Simulation summary

r²SCAN run on scandium (P63/mmc), cleavage along the (10-10) plane, cut between atomic planes 1.92 Å apart (remark: a lower, probably false magnetic state was set aside) finished: density of broken bonds = 34.7 per nm², longitudinal elastic stiffness along the plane's normal = 99 GPa
PBE0-D3(BJ)/SMD//B3LYP-D4 run on reaction of the HF2⁻ anion with MoO2(OH)–OMoO2OH (model compound for MoO3) that cleaves the Mo–O linkage in water, 6 further explicit waters, etchant at 1 mol/L, an alternative to the lowest path found, a path on which the metal first binds the new group (remark: this method missed its lab check; the metal has fewer neighbors than in many solids, so may react far more easily than its film; the metal may hold too few waters; ωB97M-V's barriers on metals are below measured ones; forms with a further bridge, which can be much lower, were left out) finished: Gibbs energy barrier at 25 °C (largest rise from the reactants or any minimum reached first) = 31.9 kJ/mol
LAK with a full core hole on r2SCAN geometries run on amorphous Ga-Zn oxide (Ga:Zn = 2:1), O atom (neighbours Ga at 1.83 Å (which has 4 O), Ga at 1.87 Å (5 O), Zn at 1.95 Å (4 O)), defect-free, quenched sample 1, 1 eV broadening, energy scale calibrated to ZnO's measured peak (remark: not checked against measurements; a learned potential made the glass) finished: peak cross-section of the O K-edge absorption (1st of 2 peaks) = 1.15 Mb, peak cross-section of the O K-edge absorption (2nd of 2 peaks) = 0.58 Mb
PBEsol on HSE06 geometries run on baddeleyite-type hafnium oxide, Li_i-Si_Hf pair, charge 0, spin 1/2, about C1 symmetry, nucleus: O with 1 Si at 1.64 Å and 2 Hf at 2.10 to 2.18 Å, 1.64 Å from the atom with the most spin (remark: this charge is never the stable one) finished: isotropic ¹⁷O hyperfine coupling a = -38.5 MHz, axial ¹⁷O hyperfine coupling b (A∥ = a + 2b) = -9.21 MHz, quadrupole coupling eQVzz/h of ¹⁷O = -2.59 MHz, net spin on the atom (in its Voronoi cell) = 0.055 electrons
r2SCAN+rVV10 run on bare C54-phase TiSi2(001), F atom (bonded to C, and to Ti of the surface) of intact adsorbed CH3F, coverage 0.64 per nm² (remark: the thin slab distorts; the surface is metastable, as it has a lower form) finished: bond length F-C = 1.43 Å, bond length F-Ti (to the surface) = 2.18 Å, height above the adsorbate-free surface's top heavy atom = 2.2 Å
r²SCAN run on RuTi (Pm-3m), dissolved Sb, rich limits set by the pure elements or spontaneous vacancies, ignoring other compounds (remark: this method missed its lab check) finished: equilibrium activation energy of diffusion by Ti vacancies, from its most stable site (Ru-rich) = 4.63 eV, equilibrium activation energy of diffusion by Ti vacancies, from its most stable site (Ti-rich) = 6.77 eV
DD-RSH-CAM run on ceria (CeO2) (Fm-3m), Gd on Ce's site (remark: r2SCAN misplaces the host's 4f levels; this method missed its lab check) finished: transition level above valence band (+3/+2) = 0.84 eV, transition level below conduction band (+3/+2) = 4.30 eV, transition level above valence band (+2/-1) = 1.47 eV, transition level below conduction band (+2/-1) = 3.66 eV
PBEsol on r2SCAN+rVV10 geometries run on (001)-oriented tetragonal P4mm BaTiO3 sandwiched between SrO-terminated SrRuO3(001) (bottom) and Pd(001) (top), with the electrodes shorted, 17 cation planes thick, ending in TiO2, cubic perovskite SrRuO3 and fcc Pd strained to fit the film, abrupt single-domain model, polarized away from the top interface (remark: not checked against measurements; sensitive to spin; a band edge is near the Fermi level in r2SCAN+rVV10, so carriers may spill into the film) finished: out-of-plane electric field in the film (negative if it opposes the polarization) = -1.2 MV/cm